Simulation summary

At the r2SCAN + SOC level, p-type transport in Ba5SrO6 (C2/m, #12) shows a Seebeck coefficient at 300 K (doping 1e+18 per cm³) of 669 μV/K, a Seebeck coefficient at 300 K (doping 1e+19 per cm³) of 472 μV/K, a Seebeck coefficient at 300 K (doping 1e+20 per cm³) of 284 μV/K and a Seebeck coefficient at 300 K (doping 1e+21 per cm³) of 129 μV/K.
At the HSE06 + SOC level, electrons in KNaGeO3 (Pna21) shows a Seebeck coefficient at 300 K (doping 1e+18 per cm³) of -386 μV/K, a Seebeck coefficient at 300 K (doping 1e+19 per cm³) of -197 μV/K and a Seebeck coefficient at 300 K (doping 1e+20 per cm³) of -60 μV/K.
At the r2SCAN + SOC level, holes in SrCuSbOSe2 (P21/m) (remark: The undoped crystal's own electrons and holes change the coefficient by 10 μV/K or more up to 10¹⁸ per cm³ at 900 K, and the second set's often at heavier doping and lower temperature too. Those values hang on the gap, and on giving electrons and holes the same relaxation time. r2SCAN usually makes a gap too narrow. HSE06 gives these bands a gap of 1.78 eV) shows a Seebeck coefficient at 300 K (doping 1e+18 per cm³) of 695 μV/K, a Seebeck coefficient at 300 K (doping 1e+19 per cm³) of 497 μV/K, a Seebeck coefficient at 300 K (doping 1e+20 per cm³) of 301 μV/K and a Seebeck coefficient at 300 K (doping 1e+21 per cm³) of 122 μV/K.
According to r2SCAN + SOC, n-type carriers in BaMgSe2 (Cmcm, #63) has a Seebeck coefficient at 300 K (doping 1e+18 per cm³) of -399 μV/K, a Seebeck coefficient at 300 K (doping 1e+19 per cm³) of -209 μV/K and a Seebeck coefficient at 300 K (doping 1e+20 per cm³) of -67 μV/K.
According to r2SCAN + SOC, n-type carriers in C14H10CdN6S2 (P-1, #2) has a Seebeck coefficient at 300 K (doping 1e+18 per cm³) of -664 μV/K, a Seebeck coefficient at 300 K (doping 1e+19 per cm³) of -465 μV/K, a Seebeck coefficient at 300 K (doping 1e+20 per cm³) of -268 μV/K and a Seebeck coefficient at 300 K (doping 1e+21 per cm³) of -74 μV/K.
According to r2SCAN + SOC, n-type carriers in SrCaLaBiO6 (Pc, #7) has a Seebeck coefficient at 300 K (doping 1e+18 per cm³) of -498 μV/K, a Seebeck coefficient at 300 K (doping 1e+19 per cm³) of -305 μV/K, a Seebeck coefficient at 300 K (doping 1e+20 per cm³) of -149 μV/K and a Seebeck coefficient at 300 K (doping 1e+21 per cm³) of -61 μV/K.
At the HSE06 + SOC level, p-type transport in La2Te2S (Cmc21, #36) shows a Seebeck coefficient at 300 K (doping 1e+18 per cm³) of 538 μV/K, a Seebeck coefficient at 300 K (doping 1e+19 per cm³) of 343 μV/K, a Seebeck coefficient at 300 K (doping 1e+20 per cm³) of 171 μV/K and a Seebeck coefficient at 300 K (doping 1e+21 per cm³) of 52 μV/K.
According to r2SCAN+U + SOC, n-type carriers in La2CoAlO6 (R-3, #148) has a Seebeck coefficient at 300 K (doping 1e+18 per cm³) of -628 μV/K, a Seebeck coefficient at 300 K (doping 1e+19 per cm³) of -430 μV/K, a Seebeck coefficient at 300 K (doping 1e+20 per cm³) of -238 μV/K and a Seebeck coefficient at 300 K (doping 1e+21 per cm³) of -83 μV/K.